Calculations on ZnAl2GeSe6 (space group Pna21, orthorhombic) with r2SCAN+rVV10 yield a computed smallest direct gap of 2.11 eV.
Calculations on In2IrO5 (space group R-3m) with r²SCAN yield a formation energy from the elements of -1.2 eV per atom.
Calculations on CaCoN (space group P42/mmc, tetragonal) with PBEsol yield a net spin moment of 0.0 Bohr magnetons per atom.
With r2SCAN+U+rVV10, we obtain for TiAsO3 (space group P21/c, monoclinic) a formation energy from the elements of -2.4 eV per atom.